PBEsol on r2SCAN geometries predicts that interstitially incorporated W in amorphous Zr₂Al₂O₇ (q = +5, midgap Fermi level, mean over the most stable site in each supercell) (remark: not checked against measurements; a learned potential made the glass) has a solution energy relative to bulk W of 1.75 eV and a dissolution energy with respect to a free W atom of -7.39 eV. PBEsol on r2SCAN geometries predicts that a recoiling O atom in HfO2 (monoclinic baddeleyite structure, axes a < b < c, β = 99°, bonded to 3 Hf, 192-atom cell at 0 K, kicked about 3° off [010], 40° from pointing at a bonded neighbour, on a line that passes 1.2 Å from the O atom 2.5 Å ahead, one trajectory after a recoil of 22.6 eV) (remark: not checked against measurements) has an excess energy of the relaxed damaged cell over the undamaged cell of 4.77 eV. HSE predicts that F_O-La_Al in sapphire (Al₂O₃) (charge 0, spin 1/2, about C1 symmetry, nucleus: O with 4 Al at 1.87 to 2.01 Å, 1.9 Å from the atom with the most spin) (remark: this charge is never the stable one) has a spin-up minus spin-down p occupation in the atom's PAW sphere of 0.021 electrons. a mean-field microkinetic model on r2SCAN+rVV10//rev-vdW-DF2 (worse than guessing on published processes) predicts that the thermal Ni(iPr-dad)2/NH₃/H₂ ALD process for Ni on Ni(111) (doses: 10 Pa for 2 s then 100 Pa for 10 s then 100 Pa for 10 s, with 5 s purges, iPr-dad: 1,4-diisopropyl-1,4-diazabutadiene) (remark: this model missed its lab check; the model has no sink for the precursor's carbon, so any that stays limits growth) has an ALD window lower temperature limit, 50–400 °C scan of 275 °C. r2SCAN+rVV10 gives O₂ adsorbate on fluorinated anatase TiO₂(001), σ(terminal F) = 4.7 nm⁻² (intact molecule, surface coverage 0.78 nm^-2) (remark: not checked against measurements; the real surface's reconstruction is left out) an E_ads (negative for stable adsorption) of -0.17 eV. rev-vdW-DF2 predicts that SiHCl2 adsorbed on Si-terminated PtSi(011) (axes b < a < c) precovered with 3.8 CH3 per nm² (cell cross-section 1.58 nm^2) has a q_ads (Bader) of -0.21 e, an adsorption-induced work function shift Δφ of 0.20 eV and a highest harmonic wavenumber of the adsorbate of 2162 cm⁻¹. PBEsol on r2SCAN+rVV10 geometries gives a substrate-free ZrO₂ film with a thickness of 12 cation layers, cut parallel to the (011) plane of the polar Pca21 crystal (P along c, adsorption of 1 OH⁻ on the P+ surface and 1 H⁺ on the P− surface per 38 Å²) (remark: not checked against measurements; the bare film is only metastable) a H₂O adsorption energy per pair of charges placed on the faces, relative to the clean slab (negative if exothermic) of -3.497 eV. r²SCAN gives AlRh [Pm3̄m] ((110)[11̄1] shear loading, all other σ_ij = 0) a ΔV/V_0 at shear strain γ = 21% of 1.9 %, a ΔV/V_0 at shear strain γ = 24.5% of 2.3 %, a ΔV/V_0 at shear strain γ = 28% of 2.8 % and a ΔV/V_0 at shear strain γ = 31.5% of 3.4 %.